HSE06 gives orthorhombic Cd3Se2Te(0 1 0) [Fdd2] (13.2 Å thick film) an EA of 4.13 eV.
r2SCAN+D3(BJ)-ATM gives orthorhombic ordered Ge0.5Si0.5O2(0 1 0) [Cmmm] (6.1 Å thick film) an EA of 4.96 eV.
r2SCAN predicts that the (010) surface of Ba2Se3 [P-1] (9.8 Å film) has an EA of 1.84 eV.
PBEsol predicts that trigonal Rb2LiIrH6(11-20) [P-3m1] (11.8 Å thick film) has an EA of 1.66 eV.
HISS gives monoclinic AuO(1 1 0) [P21/c] (10.9 Å thick film) an EA of 6.48 eV.
HSE06 predicts that tetragonal Na2InGaSe4(1 0 0) [I-4] (16.8 Å thick film) has an EA of 3.80 eV.
PBEsol predicts that hexagonal WN2(10-11) [P6422] (11.9 Å thick film) has an EA of 4.94 eV.
PBEsol gives the (010) surface of KTlCu2Cl4 [I222] (11.0 Å film) an EA of 3.13 eV.
r2SCAN predicts that tetragonal CaBe2N2(1 0 0) [I4/mcm] (5.5 Å thick film) has an EA of 2.64 eV.
r2SCAN+rVV10 gives a 2D sheet of rhombohedral Bi2PoSe2 [R3m] (1-layer) (remark: doubtful) an EA of 5.11 eV.
rVV10 predicts that a sheet of Al2S2Se [C2/m] (4 layers) has an EA of 3.92 eV.
TASK predicts that monoclinic Li2CaI4(1 1 0) [C2/m] (13.0 Å thick film) has an EA of 1.53 eV.